Calculated properties

- K2NiF4-type Ca₂GeO₄, (100) plane strained biaxially by +1.5%, remaining dimensions unchanged: DFT (LDA) me* 0.41 m_0
- MnCo₄Te₆ (space group R3̄): DFT (r2SCAN) (remark: not the ground state; doubtful) V/N 20.6 Å³/atom
- WTiIr₂O₈ (space group Cmm2), -1% (100) biaxial strain: DFT-PBEsol V/N 10.7 Å³/atom
- CaAgSb (space group P-6m2): PET-MAD-S 1.6 (machine-learned potential) formation enthalpy -0.76 eV per atom
- ScB2N3 (space group Amm2): hybrid DFT (HSE06) mass density 2.915 g cm⁻³, mean nearest-neighbour (NN) spacing 1.551 angstrom, unit-cell edge length a 5.010 angstrom, lattice constant b 2.704 angstrom, lattice parameter c 18.27 angstrom, average B-site bond length (5 nearest neighbors) 1.998 angstrom
- Sn2As2Se5 (space group P-3m1): r²SCAN+D3(BJ) (remark: doubtful: the gap is so narrow that the bands may be inverted) me* 0.23 m_0
- MgCePd2P2 (space group P-3m1): DFT (r2SCAN) (remark: doubtful) lattice parameter c 7.025 angstrom
- Fe2Co2Si (space group R-3m), on the lattice of Fe2Co2Al: HSE03 calculated band-gap energy 0.00 eV